PET-OMAD-S (machine-learned potential) gives triclinic Cd₂GePSb₃Sn (#1) a formation energy of 0.02 eV per atom.